C in Fd-3m, Al on C's site next to Al on C's site, charge +1, spin 1/2, about Cs symmetry, nucleus: C with 3 C at 1.50 to 1.53 Å and 1 Al at 1.86 Å, 2.8 Å from the atom with the most spin, mean of 2 alike | HSE06 | ¹³C hyperfine A-tensor eigenvalue closest to zero 8.37 MHz | intermediate-magnitude principal value of the ¹³C hyperfine tensor 8.68 MHz | largest-magnitude principal value of the ¹³C hyperfine tensor 35.2 MHz | core polarisation term of the ¹³C isotropic HFCC -9.62 MHz
4H-carborundum, antisite Si on the C sublattice next to O replacing C ($\mathrm{Si_{C}}$–$\mathrm{O_{C}}$), 4H polytype, charge +1, spin 1/2, on the hexagonal site of C and the quasi-cubic site of C, about Cs symmetry, nucleus: C with 4 Si at 1.88 to 1.89 Å, 4.64 Å from the atom with the most spin | HSE06 (remark: this charge is never the stable one) | ¹³C hyperfine A-tensor eigenvalue closest to zero 14.6 MHz | intermediate-magnitude principal value of the ¹³C hyperfine tensor 14.8 MHz | largest-magnitude principal value of the ¹³C hyperfine tensor 18.9 MHz | core polarisation term of the ¹³C isotropic HFCC -1.11 MHz